Simulation summary

[r2SCAN meta-GGA] rhombohedral ordered Hg0.8Cd0.2Se0.2Te0.8 (R3m, no. 160), +3.6% shear strain between [11-20] and [0001] (remark: without LO-TO splitting): highest zone-center phonon frequency = 159 cm-1
[HSE06 hybrid DFT] BSb (F-43m): calculated band gap = 1.26 eV
[HSE06 hybrid DFT] cubic InPdRuMg (F-43m, no. 216), -1.6% biaxial strain in the (111) plane: volume = 15.5 Å³/atom
[r2SCAN meta-GGA] monoclinic ordered ZnSe0.6S0.2Te0.2 (Cm, no. 8), +2% biaxial strain in the (001) plane: lattice constant a = 21.37 Å, lattice constant b = 4.116 Å, lattice constant c = 5.560 Å, density = 5.103 g/cm³, mean distance to the nearest neighbour = 2.439 Å, shortest distance from S to its first shell of neighbours = 2.362 Å
[DFT (PBEsol)] Sr2CAs2BrI (Cm): formation energy = -0.82 eV/atom
[r2SCAN meta-GGA] orthorhombic Rh3Ru (Pmmm, no. 47): volume = 13.7 Å³/atom
[r2SCAN+SOC] CoPtO2 delafossite, +1.5% shear strain between [1-100] and [11-20]: density of states within about 0.2 eV of the Fermi level = 0.113 states/eV per atom, energy relative to the unstrained cell = 0.766 meV/atom, shear stress = 1.621 GPa
[DFT (PBEsol)] trigonal CdAgLaP2 (P3m1, no. 156): calculated band gap = 0.62 eV
[r2SCAN meta-GGA] monoclinic ordered Sr2.5Ca0.5Ag2Li (C2/m, no. 12): density of states within about 0.4 eV of the Fermi level = 0.748 states/eV per atom
[DFT (PBEsol)] tetragonal Cu2AgAl (P4mm, no. 99): calculated band gap = 0.00 eV
[DFT (PBEsol)] half-Heusler IrTiSb: static dielectric constant = 25.8
[TM] cubic RuYNaH6 (F-43m, no. 216): formation energy = -0.54 eV/atom